formula & symmetry & theory & result \\
\hline
monoclinic Sr5Pd2Bi5 & C2/m, no. 12 & r2SCAN+rVV10 & resistivity–mean free path product along the worst axis 573 ×10⁻¹⁶ Ω m² \\
monoclinic Ba2CaTaO6 & C2/m, no. 12 & DFT-r2SCAN & intraband plasma frequency 1.23 eV; RMS Fermi velocity 1.24 ×10⁵ m/s; ρ0λ product 43.0 ×10⁻¹⁶ Ω m²; minimum plasma energy ħω_p 1.13 eV; maximum plasma energy ħω_p 1.29 eV; electrical resistivity times electron mean free path (ρ·λ) for transport along the best axis 40.2 ×10⁻¹⁶ Ω m² \\
hexagonal Zr5BSb3 & P6_3/mcm, no. 193 & DFT-r2SCAN & resistivity–mean free path product along the worst axis 40.3 ×10⁻¹⁶ Ω m² \\
rhombohedral Cs3MgMn2Cl9 & R3m, no. 160 & r2SCAN+U+rVV10 & m*_DOS (electrons) 8.5 m0; effective density of states at the conduction band edge at 300 K 6.2e+20 cm^-3; energy offset of the next same-spin conduction band 0.02 eV; effective mass (holes) 5.8 m0; DOS effective mass m*_DOS (holes) 6.3 m0; 300 K effective density of valence-band states NV 4e+20 cm^-3 \\
FeAlIrO6 & P-31c & r2SCAN+U & local magnetic moment on Fe 3.99 Bohr magnetons; local magnetic moment on Ir -1.02 Bohr magnetons; local magnetic moment on O -0.12 Bohr magnetons \\
rhombohedral Y4RhZn2Al & R-3m, no. 166 & DFT-r2SCAN & resistivity–mean free path product along the worst axis 23.8 ×10⁻¹⁶ Ω m² \\
rhombohedral Na3Ta3WN8 & R-3m, no. 166 & r2SCAN shifted to the HSE06 gap & refractive index for 589 nm light polarised normal to the c axis 4.00; index of refraction along c at a wavelength of 589 nm 2.52 \\
trigonal SnAs4Te7 & P-3m1, no. 164 & r2SCAN+rVV10 & G-modulus 24.7 GPa; elastic modulus 60.5 GPa; lateral contraction ratio ν 0.22; ρ 6.34 g cm⁻³; hydrostatic bulk modulus 32.5 GPa; universal elastic anisotropy (AU) 2.1 \\
monoclinic UZrSe4 & C2/m, no. 12 & DFT-HSE06 & theoretical band gap Eg 1.27 eV \\
La2MnN3 & P1 & DFT-r2SCAN & mean La Bader volume 19.2 Å3; mean Mn Bader volume 9.8 Å3; mean N Bader volume 14.5 Å3 \\
Sr3In2Ge4 & C2/m & DFT-r2SCAN & electron occupation of the 5s subshell per indium atom 1.1; centre of gravity of the occupied In 5s states with respect to the Fermi energy -6.17 eV; electron occupation of the 5p subshell per indium atom 2.1; centre of gravity of the occupied In 5p states with respect to the Fermi energy -3.87 eV; electron occupation of the 4s subshell per germanium atom 1.5; centre of gravity of the occupied Ge 4s states with respect to the Fermi energy -8.36 eV \\
tetragonal SrMgRhSn2 & P4/nmm, no. 129 & DFT-r2SCAN & N_4d(EF) of Sr in states/(eV·Sr atom) 0.37; N_4d(EF) of Rh in states/(eV·Rh atom) 0.56; N_5s(EF) of Sn in states/(eV·Sn atom) 0.042; N_5p(EF) of Sn in states/(eV·Sn atom) 0.46 \\